DFT results

## Ba7Ho2Ti7O24 (space group R3, no. 146)
r²SCAN results
formation enthalpy: -3.4 eV/atom